r²SCAN, without spin-orbit coupling, at 300 K run on CsCuSe in Pmma, No. 51 finished: DOS effective mass of electrons m_de = 0.43 mₑ, DOS effective mass m_d* for holes = 3.04 mₑ
r2SCAN meta-GGA run on Ni15Zn4Al(115) surface in P4/mmm, No. 123 (remark: on (115), O next to Al and Ni, H to Ni) finished: adsorption energy ΔE_ads of H2O dissociated into neighboring fragments, calculated with r2SCAN = -1.61 eV
GGA-PBEsol run on MgNi5As2 in Immm finished: shear modulus = 48 GPa, Young's modulus E = 130 GPa
HSE06 hybrid DFT run on PrZrO2N in P21/c (remark: 4f levels left out) finished: calculated band-gap energy = 3.20 eV
r2SCAN meta-GGA run on Hf2PtCu in P21/m, No. 11 finished: shear modulus = 55 GPa, Young's modulus E = 149 GPa
r²SCAN+rVV10 run on Y12Sn5S28 in P1, No. 1 finished: D_calc = 4.25 g/cm³, energy above the convex hull of competing phases = 35 meV/atom, crystal binding energy relative to isolated atoms = 5.21 eV per atom
r2SCAN meta-GGA run on Ti7Sn4 in R-3m, No. 166 finished: elongation of the equilibrium crystal shape = 1.08, particle flatness (Wulff model) = 1, relative area of the most exposed facet family in the Wulff construction = 31 %, weighted surface energy of the Wulff shape = 1.416 J/m², energy of formation for a particle 5 nanometres in size = -0.141 eV per atom, Wulff shape sphericity Ψ = 0.94
r²SCAN+rVV10 run on NiWO4 in P2/c finished: D_calc = 8.07 g/cm³, energy above the convex hull of competing phases = -75 meV/atom, crystal binding energy relative to isolated atoms = 6.13 eV per atom
DD-RSH-CAM with spin-orbit coupling run on Zn2GaO2N in Cmc21, No. 36 finished: calculated band-gap energy = 3.19 eV
the study of adsorption in BEEF-vdW (on RPBE's structures) run on zirconium monosulfide(001) surface in P4/nmm, No. 129 finished: σ_BEEF-vdW(ΔE_ads(O)) = 0.51 eV
band alignment in G0W0 (on r²SCAN's bands) run on Na2Mg(CO3)2 in R-3, (0001) surface finished: IP (G0W0, most stable surface) = 7.43 eV, G0W0 electron affinity of the most stable surface = -1.41 eV
HSE06 hybrid DFT run on Li2Sn3(P2O7)2 in P-1, No. 2 finished: enthalpy of formation = -2.06 eV per atom
r2SCAN meta-GGA run on La2MgSb2 in I4/mmm, No. 139 finished: mean formation energy of a set of vacancies = 1.17 eV
r2SCAN meta-GGA run on Sr3Ag2In9 in Immm finished: bulk modulus B_0 = 46 GPa
r²SCAN+rVV10 run on cesium hexaiodohafnate in Fm-3m, No. 225 finished: total magnetic moment per atom = 0.00 Bohr magnetons per atom
r2SCAN meta-GGA run on trinickel boride(021) surface in Pnma, No. 62, no spin finished: work function φ = 4.97 eV
r²SCAN+rVV10 run on K2SeO3(0001) surface in P-3, No. 147 finished: ionisation energy = 4.23 eV
r²SCAN+rVV10 run on Mg2Si in Fm-3m, (331) surface finished: surface energy = 0.95 J/m²
r2SCAN meta-GGA run on ScMg11Cd in C2/m, No. 12, hydrogen interstitial defect (H_{i}) finished: E_bind (single H interstitial) = 0.18 eV, relaxation volume of one H interstitial = 1.0 Å³, change in total magnetic moment of the cell on adding one H atom = 0.00 μB
r²SCAN+rVV10 run on K4Zn3F10 in I4/mmm, No. 139 finished: total magnetic moment per atom = 0.00 Bohr magnetons per atom
r2SCAN meta-GGA run on TmRuP in P-62m, No. 189 finished: volume per atom = 16.3 Å^3/atom
r²SCAN, against HSE06's band edges run on gallium orthoniobate in C2/m, No. 12, chromium replacing gallium (Cr_{Ga}) finished: donor CTL below the CB minimum = 3.04 eV, depth ΔE of the deepest defect level from the closer of E_c and E_v = 2.08 eV
the study of a defect (r²SCAN, against HSE06's band edges) run on GaAl3O6 in R-3, No. 148, phosphorus interstitial defect (P_{i}) finished: E_form (mid-gap Fermi level, growth conditions favoring the defect) = 8.38 eV, energy to form the interstitial from its elemental reservoir at a mid-gap Fermi level = 7.65 eV
HSE06 hybrid DFT run on TlBa3I7 in Cmcm finished: calculated direct band gap = 4.26 eV, bandgap calculated with spin–orbit coupling (SOC) = 3.83 eV